First-principles data

- double perovskite Ca₂FeO₆Os [#14]: r2SCAN with the gap of HSE06, with independent particles imaginary part of the film's refractive index at 193 nm 0.89, real part of the film's complex refractive index at 193 nm 1.60, absorber thickness for OD = 3 at λ = 193 nm 121 nm
- Ga₂SiTe [#122]: r2SCAN with the gap of HSE06, with independent particles imaginary part of the film's refractive index at 193 nm 2.62, real part of the film's complex refractive index at 193 nm 1.12
- MnAsO4 [P21/c]: r2SCAN+U with the gap of HSE06, with independent particles imaginary part of the film's refractive index at 193 nm 0.54, real part of the film's complex refractive index at 193 nm 2.30
- Fe8Al2Si [C2/m]: r2SCAN, with independent particles imaginary part of the film's refractive index at 193 nm 1.71, real part of the film's complex refractive index at 193 nm 1.98, absorber thickness for OD = 3 at λ = 193 nm 62 nm